Relaxed structures from a DFT study of Be on Si's site next to Ti on Si's site in SiC (P63mc)

They can include metastable forms and reference structures, such as a clean host or a free molecule. Learned potentials proposed many of the starting structures, and made any amorphous part.

A periodic cell (BeC200Si198Ti, charge -1, net moment 1 μB), relaxed in DD-r2SCAN (15.1% exact exchange):
400
Lattice="15.3472 0 0 -7.6736 13.291 0 0 0 20.0951" pbc="T T T"
Si -0.001 0.001 0.002
Si 3.069 0 0
Si 6.138 0 0
Si 9.208 0 -0.001
Si 12.278 0.001 0.001
Si -1.535 2.658 0.002
Si 1.533 2.657 0.002
Si 4.603 2.659 0.001
Si 7.673 2.659 0
Si 10.743 2.658 0.001
Si -3.069 5.315 0.001
Si -0.001 5.314 0.002
Si 3.069 5.316 0.001
Si 6.138 5.316 0
Si 9.208 5.316 0
Si -4.605 7.974 0
Si -1.535 7.974 -0.002
Si 1.535 7.974 -0.001
Si 4.604 7.974 0
Si 7.673 7.975 0
Si -6.14 10.633 0
Si -3.07 10.633 -0.001
Si 0 10.633 -0.001
Si 3.07 10.633 -0.001
Si 6.139 10.633 0
C -0.001 0.001 1.885
C 3.069 -0.001 1.881
C 6.138 0 1.882
C 9.207 -0.001 1.881
C 12.277 0 1.883
C 1.533 2.656 1.883
C 4.604 2.658 1.882
C 7.672 2.658 1.882
C 10.743 2.658 1.883
C 13.812 2.657 1.883
C -3.069 5.315 1.884
C -0.001 5.314 1.885
C 3.069 5.315 1.883
C 6.138 5.316 1.884
C 9.207 5.316 1.883
C -4.605 7.974 1.882
C -1.536 7.975 1.88
C 1.535 7.974 1.881
C 4.603 7.974 1.884
C 7.673 7.974 1.883
C -6.14 10.632 1.882
C -3.07 10.632 1.882
C -0.001 10.632 1.882
C 3.069 10.632 1.882
C 6.138 10.632 1.883
Si -0.002 1.774 2.525
Si 3.068 1.772 2.516
Si 6.137 1.772 2.513
Si 9.207 1.772 2.511
Si 12.279 1.773 2.52
Si -1.536 4.424 2.519
Si 1.535 4.426 2.517
Si 4.603 4.429 2.515
Si 7.673 4.43 2.513
Si 10.742 4.429 2.514
Si -3.07 7.088 2.511
Si -0.001 7.087 2.508
Si 3.069 7.086 2.514
Si 6.138 7.088 2.514
Si 9.208 7.088 2.513
Si -4.605 9.747 2.512
Si -1.535 9.746 2.512
Si 1.534 9.746 2.512
Si 4.604 9.746 2.513
Si 7.673 9.747 2.513
Si -6.139 12.406 2.513
Si -3.071 12.405 2.512
Si -0.001 12.405 2.512
Si 3.068 12.405 2.511
Si 6.139 12.405 2.514
C -0.003 1.773 4.41
C 3.069 1.771 4.396
C 6.137 1.771 4.4
C 9.205 1.77 4.398
C 12.279 1.773 4.404
C -1.538 4.423 4.407
C 1.536 4.425 4.401
C 4.602 4.43 4.403
C 7.672 4.43 4.402
C 10.742 4.43 4.401
C -3.07 7.09 4.398
C -0.001 7.092 4.394
C 3.069 7.087 4.403
C 6.138 7.088 4.403
C 9.207 7.088 4.402
C -4.605 9.746 4.4
C -1.536 9.746 4.401
C 1.533 9.745 4.4
C 4.603 9.746 4.402
C 7.673 9.746 4.402
C -6.137 12.404 4.398
C -3.07 12.404 4.4
C -0.002 12.403 4.4
C 3.066 12.402 4.397
C 6.138 12.404 4.4
Si 0.002 0.002 5.023
Si 3.069 0.004 5.025
Si 6.137 0 5.023
Si 9.207 -0.001 5.022
Si 12.274 0.001 5.02
Si 4.598 2.655 5.027
Si 7.671 2.656 5.023
Si 10.742 2.654 5.022
Si -3.068 5.317 5.022
Si 0 5.303 5.009
Si 3.065 5.313 5.029
Si 6.136 5.314 5.025
Si 9.208 5.315 5.025
Si -4.604 7.975 5.023
Si -1.536 7.973 5.023
Si 1.534 7.972 5.024
Si 4.603 7.974 5.025
Si 7.673 7.975 5.024
Si -6.139 10.635 5.023
Si -3.07 10.634 5.023
Si -0.001 10.632 5.023
Si 3.068 10.632 5.022
Si 6.138 10.635 5.025
Si -1.529 2.656 5.078
Si 1.529 2.655 5.061
C 6.138 -0.001 6.906
C 1.545 2.656 6.903
C 4.606 2.66 6.908
C 7.669 2.658 6.905
C 10.727 2.658 6.899
C 13.795 2.655 6.944
C 3.074 5.313 6.91
C 6.139 5.316 6.908
C 9.205 5.317 6.908
C 12.269 5.323 6.898
C 0 5.473 6.856
C -1.541 7.982 6.907
C 1.538 7.981 6.907
C 4.605 7.973 6.909
C 7.673 7.975 6.907
C 10.74 7.977 6.906
C -6.138 10.632 6.905
C -3.07 10.634 6.906
C -0.001 10.632 6.907
C 3.066 10.631 6.905
C 6.139 10.632 6.908
C -7.667 13.286 6.897
C -4.603 13.287 6.907
C 1.531 13.289 6.905
C 4.593 13.279 6.897
Si 1.532 0.914 7.525
Si 4.601 0.889 7.532
Si 7.671 0.886 7.534
Si 10.743 0.888 7.529
Si 13.813 0.878 7.514
Si 3.041 3.528 7.533
Si 6.133 3.541 7.534
Si 9.202 3.542 7.535
Si 12.272 3.546 7.518
Si -1.556 6.199 7.547
Si 4.604 6.198 7.537
Si 7.671 6.202 7.536
Si 10.739 6.204 7.536
Si -3.075 8.865 7.537
Si -0.001 8.859 7.537
Si 3.072 8.862 7.537
Si 6.139 8.861 7.536
Si 9.207 8.863 7.535
Si -4.606 11.523 7.535
Si -1.536 11.52 7.535
Si 1.533 11.519 7.534
Si 4.602 11.517 7.535
Si 7.676 11.523 7.534
Be 0.021 3.331 7.601
Si 1.554 6.199 7.553
C 13.818 0.749 9.378
C 1.539 0.887 9.423
C 4.607 0.886 9.425
C 7.672 0.886 9.425
C 10.742 0.887 9.422
C 3.094 3.545 9.427
C 6.139 3.545 9.426
C 9.183 3.545 9.426
C 0.111 3.611 9.396
C 12.155 3.621 9.381
C -1.54 6.208 9.43
C 1.549 6.224 9.433
C 4.607 6.204 9.427
C 7.67 6.205 9.426
C 10.728 6.227 9.427
C -3.071 8.865 9.427
C 0 8.863 9.428
C 3.07 8.861 9.427
C 6.139 8.859 9.426
C 9.207 8.862 9.426
C -4.602 11.519 9.426
C -1.535 11.519 9.426
C 1.533 11.518 9.426
C 4.592 11.5 9.426
C 7.687 11.498 9.425
Ti -1.512 2.678 9.918
Si 3.068 0.004 10.042
Si 6.138 0.001 10.045
Si 9.208 0.001 10.044
Si 1.547 2.675 10.035
Si 4.608 2.659 10.045
Si 7.664 2.659 10.047
Si 10.721 2.666 10.042
Si 0.014 5.315 10.031
Si 3.073 5.313 10.045
Si 6.138 5.316 10.045
Si 9.204 5.319 10.044
Si 12.259 5.338 10.045
Si -4.61 7.984 10.048
Si -1.535 7.976 10.047
Si 1.538 7.981 10.049
Si 4.604 7.974 10.046
Si 7.673 7.976 10.045
Si -6.134 10.628 10.046
Si -3.07 10.636 10.046
Si -0.001 10.634 10.046
Si 3.066 10.627 10.047
Si 6.14 10.631 10.043
Si -7.66 13.272 10.038
Si 4.601 13.273 10.041
C 3.072 0.001 11.931
C 6.14 0 11.932
C 9.208 0.001 11.93
C 1.545 2.658 11.934
C 4.608 2.657 11.933
C 7.672 2.658 11.933
C 10.739 2.659 11.93
C -3.072 5.322 11.932
C 0.003 5.328 11.931
C 3.071 5.318 11.933
C 6.139 5.317 11.932
C 9.207 5.318 11.931
C -4.605 7.979 11.934
C -1.535 7.978 11.933
C 1.536 7.98 11.935
C 4.604 7.976 11.932
C 7.674 7.976 11.931
C -6.136 10.633 11.933
C -3.069 10.635 11.932
C 0 10.634 11.932
C 3.068 10.633 11.933
C 6.139 10.634 11.93
C -7.67 13.289 11.929
C 4.603 13.289 11.929
C -1.532 2.662 11.981
Si 0.004 1.777 12.553
Si 3.071 1.774 12.559
Si 6.139 1.773 12.56
Si 9.209 1.774 12.558
Si 12.283 1.776 12.552
Si -1.53 4.433 12.554
Si 1.533 4.43 12.554
Si 4.604 4.43 12.558
Si 7.674 4.431 12.558
Si 10.744 4.431 12.557
Si -3.07 7.091 12.56
Si 0.001 7.09 12.559
Si 3.069 7.089 12.558
Si 6.139 7.089 12.558
Si 9.209 7.09 12.558
Si -4.604 9.749 12.561
Si -1.535 9.748 12.559
Si 1.535 9.749 12.561
Si 4.605 9.748 12.558
Si 7.674 9.749 12.558
Si -6.138 12.407 12.558
Si -3.07 12.407 12.558
Si 0.001 12.407 12.558
Si 3.071 12.407 12.558
Si 6.141 12.409 12.555
C 10.743 4.431 14.45
C 6.139 7.089 14.45
C 4.605 9.748 14.45
C 7.674 9.748 14.45
C 3.069 12.405 14.45
C 6.139 12.407 14.449
C 0.006 1.77 14.453
C 3.073 1.772 14.452
C 6.14 1.772 14.452
C 9.207 1.773 14.45
C 12.273 1.77 14.452
C -1.534 4.439 14.453
C 1.535 4.432 14.45
C 4.605 4.431 14.451
C 7.674 4.431 14.45
C -3.07 7.092 14.451
C 0.001 7.093 14.452
C 3.07 7.09 14.451
C 9.208 7.089 14.45
C -4.604 9.748 14.452
C -1.534 9.749 14.451
C 1.535 9.749 14.452
C -6.137 12.405 14.45
C -3.069 12.406 14.45
C 0 12.406 14.45
Si 0.002 0.002 15.069
Si 3.07 0.001 15.07
Si 6.139 0.001 15.07
Si 9.209 0.001 15.07
Si 12.278 0.002 15.069
Si -1.534 2.66 15.06
Si 1.536 2.658 15.069
Si 4.605 2.658 15.071
Si 7.674 2.659 15.07
Si 10.744 2.658 15.07
Si -3.068 5.318 15.07
Si 0 5.319 15.07
Si 3.068 5.316 15.069
Si 6.139 5.317 15.07
Si 9.209 5.317 15.069
Si -4.604 7.976 15.07
Si -1.534 7.976 15.071
Si 1.535 7.976 15.071
Si 4.604 7.975 15.069
Si 7.674 7.976 15.069
Si -6.139 10.634 15.07
Si -3.069 10.634 15.07
Si 0 10.634 15.07
Si 3.07 10.634 15.07
Si 6.139 10.635 15.069
C 0 0 16.955
C 3.07 0 16.956
C 6.139 0 16.955
C 9.208 0 16.955
C 12.278 0 16.955
C -1.535 2.659 16.951
C 1.536 2.659 16.956
C 4.605 2.659 16.956
C 7.674 2.659 16.955
C 10.743 2.659 16.955
C -3.07 5.317 16.956
C 0.001 5.317 16.956
C 3.07 5.317 16.955
C 6.139 5.317 16.955
C 9.208 5.317 16.955
C -4.605 7.975 16.955
C -1.535 7.975 16.956
C 1.535 7.975 16.956
C 4.604 7.975 16.955
C 7.673 7.975 16.955
C -6.139 10.633 16.955
C -3.069 10.633 16.955
C 0 10.633 16.955
C 3.07 10.633 16.955
C 6.139 10.633 16.955
Si 1.534 0.887 17.583
Si 4.604 0.887 17.583
Si 7.674 0.887 17.583
Si 10.744 0.887 17.583
Si 13.813 0.888 17.582
Si -0.001 3.544 17.582
Si 3.069 3.545 17.584
Si 6.139 3.545 17.583
Si 9.209 3.545 17.584
Si 12.279 3.544 17.582
Si -1.535 6.202 17.583
Si 1.535 6.202 17.584
Si 4.604 6.203 17.583
Si 7.673 6.203 17.583
Si 10.743 6.202 17.584
Si -3.07 8.861 17.583
Si 0 8.861 17.583
Si 3.07 8.861 17.583
Si 6.139 8.861 17.583
Si 9.208 8.861 17.583
Si -4.605 11.519 17.583
Si -1.535 11.519 17.583
Si 1.535 11.519 17.583
Si 4.605 11.52 17.583
Si 7.673 11.52 17.584
C 1.534 0.886 19.473
C 4.604 0.886 19.473
C 7.673 0.886 19.473
C 10.743 0.886 19.473
C 13.812 0.886 19.473
C -0.001 3.544 19.473
C 3.069 3.544 19.474
C 6.139 3.545 19.473
C 9.208 3.544 19.474
C 12.278 3.544 19.473
C -1.535 6.202 19.474
C 1.534 6.202 19.474
C 4.604 6.202 19.473
C 7.673 6.203 19.473
C 10.743 6.202 19.474
C -3.07 8.861 19.473
C 0 8.861 19.473
C 3.07 8.861 19.473
C 6.138 8.861 19.473
C 9.208 8.861 19.473
C -4.605 11.519 19.473
C -1.535 11.519 19.473
C 1.535 11.519 19.473
C 4.604 11.519 19.473
C 7.673 11.519 19.474

A periodic cell (BeC200Si198Ti, charge -2), relaxed in DD-r2SCAN (15.1% exact exchange):
400
Lattice="15.3472 0 0 -7.6736 13.291 0 0 0 20.0951" pbc="T T T"
Si -0.001 0.003 0.005
Si 3.068 0.001 0.002
Si 6.138 0.001 0.001
Si 9.208 0.001 0
Si 12.278 0.002 0.003
Si -1.534 2.659 0.007
Si 1.532 2.659 0.007
Si 4.602 2.659 0.002
Si 7.673 2.659 0.001
Si 10.744 2.659 0.002
Si -3.068 5.315 0.005
Si -0.001 5.315 0.007
Si 3.067 5.316 0.005
Si 6.137 5.317 0.002
Si 9.208 5.317 0.002
Si -4.605 7.974 0.001
Si -1.535 7.974 0.002
Si 1.534 7.974 0.002
Si 4.603 7.974 0.002
Si 7.673 7.975 0.001
Si -6.14 10.633 0.001
Si -3.071 10.633 0.001
Si -0.001 10.632 0.001
Si 3.069 10.633 0.001
Si 6.138 10.634 0.002
C -0.001 0.003 1.886
C 3.068 0 1.881
C 6.137 0 1.882
C 9.207 0 1.88
C 12.277 0.001 1.883
C -1.536 2.658 1.886
C 1.532 2.658 1.886
C 4.603 2.659 1.882
C 7.672 2.659 1.882
C 10.742 2.658 1.883
C -3.069 5.315 1.886
C -0.002 5.315 1.886
C 3.067 5.316 1.885
C 6.137 5.316 1.884
C 9.207 5.316 1.883
C -4.605 7.975 1.882
C -1.536 7.975 1.881
C 1.534 7.974 1.882
C 4.603 7.974 1.884
C 7.672 7.975 1.883
C -6.14 10.633 1.882
C -3.07 10.633 1.882
C -0.001 10.633 1.882
C 3.068 10.632 1.882
C 6.138 10.633 1.883
Si -0.003 1.777 2.534
Si 3.066 1.773 2.521
Si 6.136 1.773 2.515
Si 9.207 1.772 2.513
Si 12.28 1.774 2.525
Si -1.533 4.426 2.534
Si 1.53 4.429 2.53
Si 4.6 4.43 2.518
Si 7.672 4.43 2.515
Si 10.744 4.43 2.517
Si -3.069 7.088 2.515
Si -0.002 7.086 2.521
Si 3.066 7.086 2.518
Si 6.137 7.088 2.515
Si 9.208 7.088 2.515
Si -4.605 9.747 2.514
Si -1.536 9.745 2.515
Si 1.533 9.745 2.515
Si 4.603 9.747 2.515
Si 7.672 9.747 2.515
Si -6.14 12.407 2.515
Si -3.072 12.406 2.515
Si -0.002 12.405 2.513
Si 3.068 12.405 2.513
Si 6.138 12.407 2.517
C -0.005 1.775 4.415
C 3.068 1.771 4.396
C 6.137 1.772 4.4
C 9.203 1.771 4.397
C 12.278 1.773 4.405
C -1.535 4.426 4.415
C 1.532 4.429 4.407
C 4.602 4.43 4.403
C 7.672 4.43 4.402
C 10.741 4.431 4.401
C -3.071 7.091 4.398
C -0.002 7.089 4.396
C 3.067 7.088 4.403
C 6.137 7.088 4.403
C 9.207 7.089 4.402
C -4.605 9.747 4.4
C -1.537 9.747 4.401
C 1.533 9.746 4.4
C 4.603 9.746 4.402
C 7.672 9.747 4.402
C -6.138 12.404 4.398
C -3.071 12.404 4.401
C -0.003 12.404 4.4
C 3.065 12.402 4.397
C 6.137 12.404 4.401
Si 0.002 0.006 5.028
Si 3.067 0.006 5.029
Si 6.136 0 5.024
Si 9.206 -0.001 5.023
Si 12.274 0.002 5.024
Si 4.595 2.655 5.03
Si 7.67 2.656 5.024
Si 10.742 2.655 5.024
Si -3.064 5.316 5.028
Si 3.058 5.311 5.035
Si 6.134 5.314 5.027
Si 9.209 5.315 5.026
Si -4.602 7.974 5.024
Si -1.531 7.971 5.029
Si 1.527 7.97 5.03
Si 4.599 7.972 5.027
Si 7.672 7.975 5.025
Si -6.139 10.636 5.024
Si -3.07 10.633 5.025
Si -0.002 10.631 5.024
Si 3.065 10.632 5.024
Si 6.137 10.636 5.026
Si -1.53 2.662 5.098
Si 1.528 2.662 5.076
Si -0.001 5.31 5.076
C 6.137 -0.001 6.906
C 1.548 2.649 6.907
C 4.607 2.66 6.908
C 7.667 2.658 6.906
C 10.721 2.658 6.898
C -3.073 5.326 6.897
C -0.002 5.334 6.907
C 3.066 5.315 6.911
C 6.136 5.317 6.908
C 9.205 5.318 6.909
C -4.607 7.977 6.905
C -1.542 7.978 6.909
C 1.537 7.977 6.908
C 4.603 7.973 6.908
C 7.672 7.975 6.908
C -6.138 10.63 6.905
C -3.071 10.632 6.907
C -0.002 10.633 6.906
C 3.066 10.628 6.906
C 6.138 10.631 6.909
C -7.668 13.284 6.897
C -4.605 13.284 6.909
C 1.531 13.289 6.905
C 4.592 13.273 6.898
C 13.783 2.642 6.955
Si 1.527 0.927 7.523
Si 4.596 0.889 7.531
Si 7.671 0.887 7.533
Si 10.745 0.888 7.527
Si 13.813 0.883 7.512
Si 3.03 3.528 7.527
Si 6.13 3.541 7.533
Si 9.202 3.542 7.534
Si 12.275 3.547 7.512
Be 0.02 3.556 7.521
Si -1.504 6.177 7.523
Si 1.5 6.177 7.527
Si 4.591 6.196 7.534
Si 7.671 6.201 7.535
Si 10.749 6.203 7.534
Si -3.067 8.859 7.533
Si -0.002 8.853 7.531
Si 3.062 8.856 7.533
Si 6.136 8.86 7.535
Si 9.209 8.862 7.534
Si -4.605 11.523 7.533
Si -1.537 11.518 7.533
Si 1.533 11.517 7.532
Si 4.598 11.516 7.534
Si 7.676 11.525 7.534
C 13.822 0.734 9.376
C 1.539 0.883 9.425
C 4.607 0.885 9.425
C 7.672 0.886 9.425
C 10.744 0.888 9.422
C 3.092 3.543 9.426
C 6.138 3.545 9.426
C 9.182 3.545 9.426
C 0.111 3.609 9.432
C 12.15 3.629 9.376
C -1.536 6.209 9.425
C 1.545 6.224 9.426
C 4.604 6.203 9.426
C 7.669 6.204 9.426
C 10.727 6.229 9.426
C -3.07 8.865 9.427
C 0 8.864 9.425
C 3.069 8.86 9.426
C 6.138 8.857 9.426
C 9.207 8.861 9.425
C -4.602 11.517 9.427
C -1.535 11.52 9.425
C 1.533 11.519 9.425
C 4.591 11.496 9.426
C 7.688 11.493 9.426
Ti -1.501 2.678 9.876
Si 3.066 0.004 10.04
Si 6.137 0.001 10.043
Si 9.211 0.002 10.041
Si 1.538 2.673 10.031
Si 4.604 2.661 10.042
Si 7.664 2.66 10.044
Si 10.727 2.67 10.037
Si -3.081 5.341 10.034
Si 0.014 5.313 10.031
Si 3.063 5.313 10.036
Si 6.135 5.316 10.042
Si 9.206 5.32 10.041
Si -4.608 7.984 10.044
Si -1.534 7.97 10.04
Si 1.536 7.974 10.042
Si 4.601 7.972 10.042
Si 7.673 7.975 10.043
Si -6.133 10.626 10.044
Si -3.069 10.634 10.043
Si -0.001 10.632 10.043
Si 3.065 10.625 10.044
Si 6.14 10.63 10.041
Si -7.659 13.269 10.034
Si 4.606 13.272 10.037
C 3.072 0 11.932
C 6.14 0 11.931
C 9.209 0.001 11.93
C 1.549 2.655 11.937
C 4.608 2.657 11.933
C 7.672 2.658 11.933
C 10.74 2.66 11.928
C -3.071 5.323 11.929
C 0.004 5.331 11.937
C 3.07 5.317 11.93
C 6.139 5.317 11.931
C 9.208 5.318 11.93
C -4.604 7.979 11.933
C -1.534 7.979 11.932
C 1.535 7.98 11.933
C 4.604 7.975 11.931
C 7.674 7.975 11.931
C -6.136 10.632 11.933
C -3.068 10.634 11.932
C 0 10.635 11.931
C 3.068 10.633 11.933
C 6.139 10.633 11.93
C -7.669 13.288 11.929
C 4.603 13.289 11.928
C -1.532 2.66 11.968
Si 0.001 1.78 12.545
Si 12.288 1.779 12.544
Si -1.528 4.429 12.545
Si 3.07 1.774 12.558
Si 6.138 1.773 12.558
Si 9.211 1.775 12.555
Si 1.531 4.429 12.551
Si 4.601 4.43 12.555
Si 7.674 4.431 12.555
Si 10.747 4.432 12.552
Si -3.067 7.089 12.556
Si 0.001 7.089 12.558
Si 3.067 7.087 12.555
Si 6.138 7.089 12.555
Si 9.21 7.089 12.555
Si -4.603 9.748 12.559
Si -1.534 9.747 12.556
Si 1.535 9.747 12.558
Si 4.604 9.748 12.555
Si 7.674 9.749 12.555
Si -6.138 12.408 12.556
Si -3.07 12.407 12.556
Si 0.001 12.406 12.556
Si 3.072 12.407 12.555
Si 6.142 12.409 12.552
C 9.208 1.773 14.449
C 12.273 1.77 14.449
C 4.604 4.431 14.45
C 7.674 4.431 14.449
C 10.744 4.431 14.448
C 3.069 7.09 14.45
C 6.139 7.089 14.449
C 9.209 7.09 14.449
C 4.604 9.748 14.449
C 7.674 9.748 14.449
C 0.001 12.406 14.449
C 3.069 12.405 14.449
C 6.139 12.406 14.448
C 0.006 1.77 14.451
C 3.074 1.771 14.454
C 6.14 1.772 14.451
C -1.534 4.438 14.451
C 1.535 4.431 14.451
C -3.069 7.092 14.451
C 0.001 7.094 14.454
C -4.603 9.748 14.452
C -1.534 9.749 14.451
C 1.535 9.749 14.451
C -6.137 12.405 14.451
C -3.068 12.405 14.451
Si 0.002 0.003 15.067
Si 3.07 0.001 15.07
Si 6.139 0.001 15.069
Si 9.209 0.001 15.068
Si 12.278 0.003 15.067
Si -1.533 2.66 15.057
Si 1.535 2.658 15.067
Si 4.604 2.658 15.07
Si 7.674 2.659 15.068
Si 10.745 2.658 15.067
Si -3.066 5.317 15.067
Si -0.001 5.318 15.067
Si 3.067 5.316 15.068
Si 6.138 5.317 15.068
Si 9.21 5.316 15.067
Si -4.603 7.975 15.069
Si -1.534 7.976 15.07
Si 1.534 7.976 15.07
Si 4.603 7.975 15.068
Si 7.674 7.975 15.068
Si -6.138 10.635 15.069
Si -3.069 10.634 15.069
Si 0 10.634 15.069
Si 3.07 10.634 15.068
Si 6.139 10.636 15.067
C 0 0 16.955
C 3.069 0 16.956
C 6.139 0.001 16.955
C 9.208 0.001 16.954
C 12.278 0 16.954
C -1.535 2.659 16.951
C 1.535 2.659 16.956
C 4.604 2.659 16.956
C 7.674 2.659 16.954
C 10.743 2.659 16.954
C -3.07 5.317 16.955
C 0 5.318 16.956
C 3.069 5.317 16.955
C 6.139 5.317 16.954
C 9.208 5.317 16.954
C -4.605 7.975 16.955
C -1.535 7.976 16.956
C 1.535 7.975 16.956
C 4.604 7.975 16.954
C 7.673 7.975 16.954
C -6.139 10.633 16.955
C -3.07 10.633 16.955
C 0 10.634 16.955
C 3.07 10.634 16.954
C 6.139 10.633 16.954
Si 1.534 0.888 17.584
Si 4.604 0.887 17.584
Si 7.674 0.887 17.583
Si 10.744 0.887 17.583
Si 13.813 0.889 17.583
Si -0.001 3.544 17.583
Si 3.068 3.545 17.585
Si 6.139 3.545 17.584
Si 9.209 3.545 17.583
Si 12.279 3.544 17.583
Si -1.534 6.202 17.584
Si 1.534 6.202 17.585
Si 4.603 6.203 17.584
Si 7.673 6.203 17.583
Si 10.744 6.202 17.584
Si -3.07 8.861 17.584
Si 0 8.861 17.584
Si 3.069 8.861 17.584
Si 6.138 8.861 17.583
Si 9.208 8.861 17.583
Si -4.605 11.52 17.584
Si -1.535 11.519 17.584
Si 1.535 11.52 17.583
Si 4.604 11.52 17.583
Si 7.673 11.521 17.584
C 1.534 0.887 19.474
C 4.604 0.887 19.473
C 7.673 0.887 19.472
C 10.743 0.887 19.473
C 13.812 0.887 19.473
C -0.001 3.544 19.474
C 3.068 3.545 19.475
C 6.138 3.545 19.473
C 9.208 3.545 19.473
C 12.278 3.544 19.473
C -1.535 6.202 19.474
C 1.534 6.202 19.475
C 4.603 6.203 19.474
C 7.673 6.203 19.473
C 10.743 6.202 19.474
C -3.07 8.861 19.473
C 0 8.861 19.473
C 3.069 8.861 19.473
C 6.138 8.861 19.473
C 9.207 8.861 19.473
C -4.605 11.519 19.473
C -1.535 11.519 19.473
C 1.534 11.519 19.472
C 4.604 11.519 19.473
C 7.673 11.52 19.474
